Computed values

hybrid DFT (HSE06) predicts that SnPt2S6 [P-3m1] (-2% biaxial strain in the (0001) plane) has a theoretical band-gap energy of 1.0 eV. DFT (PBEsol) predicts that InAlNSb [P3m1] (remark: without LO-TO splitting) has a highest-frequency Γ mode without LO–TO splitting of 658 cm^-1. DFT-LDA predicts that NiAs2 [Fm-3m] (+1.5% uniaxial strain along [110]) has an electronic DOS in a window of about ±0.2 eV centered on the Fermi energy of 0.304 states/eV per atom and a mean Fermi speed of 5.523 10⁵ m/s. SevenNet-l3i5 (machine-learned potential) gives RbScRu2O6 [I-42m] a V/N of 12 Å³/atom. DFT (PBEsol) predicts that ReGe2 [C2/m] has an isotropic shear modulus μ (Hill approximation) of 104.3 GPa, a Hill Young's modulus E_H of 260.9 GPa, a ν_VRH of 0.251, a longitudinal wave speed c_L in a polycrystal of 5.203 km/s, a polycrystalline shear wave velocity of 3.001 km/s and a Debye temperature from elastic wave velocities of 395.0 K. DFT-LDA predicts that AlTaO4 [I-4m2] has an isotropic shear modulus μ (Hill approximation) of 74.11 GPa, a Hill Young's modulus E_H of 198.0 GPa, an elastic modulus C11 of 418.2 GPa, an elastic modulus C12 of 125.2 GPa and an elastic modulus C13 of 137.5 GPa. DFT (PBEsol) predicts that YAuS2O8 [Amm2] has a theoretical lowest direct band-gap energy E_dir of 2.719 eV. DFT (r2SCAN) predicts that AlB2-type NbB2 [P6/mmm] has an electronic DOS in a window of about ±0.2 eV centered on the Fermi energy of 0.330 states/eV per atom, a mean Fermi speed of 8.406 10⁵ m/s, an isotropic shear modulus μ (Hill approximation) of 202.3 GPa, a Hill Young's modulus E_H of 494.1 GPa, an elastic modulus C11 of 602.9 GPa and an elastic modulus C12 of 127.0 GPa. Experiment gives NbB2 (P6/mmm) a Young's modulus of 630 GPa. DFT (PBE) gives WReSe4 [P-6m2] a net magnetic moment μ of 0.1 Bohr magnetons per atom. DFT (PBE) predicts that Ba2Sr2Sn3Si5 [Cm] (-1% biaxial strain in the (001) plane) has a theoretical band-gap energy of 0.0 eV. SevenNet-l3i5 (machine-learned potential) gives In6P3As2Sb [P-4m2] a compression modulus of 48 GPa. GFN1-xTB (tight binding) predicts that Ag3CuBr4 [R-3m] (remark: doubtful) has a reciprocal of the direction-averaged inverse hole effective mass of 3.022 mₑ.